PBE predicts that ZnCdMgO3 (P3m1, No. 156) (-1.5% uniaxial strain along [1-100]) has a harmonic average of the effective mass of holes over crystal directions of 1.121 m0, a strain energy of 1.272 meV atom⁻¹ and a tension-positive uniaxial stress of -2.535 GPa.
PBE gives ordered Nb0.5Ta0.5Al3 (C2/m, No. 12) (+2% biaxial strain in the (001) plane) a mean density of states in a window of roughly ±0.2 eV centred on EF of 0.151 states/eV per atom, a strain energy of 10.41 meV atom⁻¹ and a mean in-plane normal stress in the tension-positive convention of 5.119 GPa.